Computed values

CsSc₄B₄O₂N (R3m) by r²SCAN -> magnetic moment 0.00 Bohr magnetons per atom
Sr6Hf4Ti5O24 (Cm) by r²SCAN -> magnetic moment 0.00 Bohr magnetons per atom
NbRuSb half-Heusler by r2SCAN+rVV10 -> magnetic moment 0.00 Bohr magnetons per atom
LiSrCaMg₂AlN₄ (C2/m) by r²SCAN -> magnetic moment 0.00 Bohr magnetons per atom
Zr₂MoBN₂ (Cmcm) by r²SCAN -> magnetic moment 0.00 Bohr magnetons per atom
Hf3Ti3In2B (P-62m) by GGA-PBEsol -> magnetic moment 0.00 Bohr magnetons per atom
Nb₃Fe₃Al₂ (R3̄m) by r²SCAN -> magnetic moment 0.00 Bohr magnetons per atom
MgCo₁₀Zn₄Si₅ (P4/m) by r²SCAN (remark: the magnetic order is undecided) -> magnetic moment 0.00 Bohr magnetons per atom
Cu₂VI₅ (Cm) by revTPSS (remark: the magnetic order is undecided) -> magnetic moment 0.26 Bohr magnetons per atom
CuInHfS₄ (P4₁22) by r2SCAN+rVV10 -> magnetic moment 0.00 Bohr magnetons per atom
InGa₃O₆ (P1̄) by HSE -> magnetic moment 0.00 Bohr magnetons per atom
FrCdAs (P4/nmm) by r2SCAN+rVV10 -> magnetic moment 0.00 Bohr magnetons per atom
MnGaN₂ (Pna2₁) by r²SCAN -> magnetic moment 0.00 Bohr magnetons per atom
Co2ZnGa (I4/mmm) by r²SCAN -> magnetic moment 0.00 Bohr magnetons per atom
Fe₇Si (Pm3̄) by r²SCAN -> magnetic moment 2.24 Bohr magnetons per atom
La₁₆Ni₈O₃₃ (P4̄) by r2SCAN+U (remark: the magnetic order is undecided) -> magnetic moment 0.00 Bohr magnetons per atom
LiRh₂Au₂In₇ (P1̄) by r²SCAN -> magnetic moment 0.00 Bohr magnetons per atom
Ca₇Zn₁₆SiSb₁₆ (C2/m) by HSEsol -> magnetic moment 0.00 Bohr magnetons per atom
Y5W4Mo2O26 (P1) by r2SCAN+U -> magnetic moment 0.00 Bohr magnetons per atom
SrB₂S₄ (P4/nbm) by r²SCAN -> magnetic moment 0.00 Bohr magnetons per atom
Tl₂TiO₃ (Cmcm) by r2SCANh -> magnetic moment 0.00 Bohr magnetons per atom
Ag₂SnF₆ (P3̄1m) by r2SCAN+rVV10 -> magnetic moment 0.00 Bohr magnetons per atom
aluminium tantalate (P2/c) by r²SCAN -> magnetic moment 0.00 Bohr magnetons per atom
Cs₃SbSe₄ (Pnma) by HSE06+D3 -> magnetic moment 0.00 Bohr magnetons per atom